1. TmZn (Pm3̄m), (110) facet, TmZn termination above TmZn: r²SCAN surface energy 1.28 J/m²
2. Sc₆IrSb₂ (P6̄2m), (101̄0) facet, Sc termination above Sb: r²SCAN surface energy 0.99 J/m²
3. V₃GeC (Cmcm), (130) facet, Ge termination above 3 V: r²SCAN surface energy 1.77 J/m²
4. HfGe₂F₈ (C2/m), (100) facet, Ge termination above 3 F: r2SCAN+rVV10 surface energy 0.22 J/m²
5. BaMn₂Ge₂ (I4/mmm), (103) facet, Mn termination above Ge: r²SCAN surface energy 0.78 J/m²
6. Ba₆Y₂Ti₄O₁₇ (P6₃/mmc), (101̄0) facet, 2 O (out of Ba₄Ti₄O₆) termination above 2 O, Ba₄Ti₄O₄ (out of Ba₄Ti₄O₆) and 8 O: r²SCAN surface energy 1.46 J/m²
7. MgIn₂N₂ (R3̄m), (0001) facet, In termination above N: r²SCAN surface energy 1.63 J/m²
8. Al₂SbAs (P4̄m2), (112) facet, Al termination above AlSbAs: r2SCAN+rVV10 surface energy 0.81 J/m²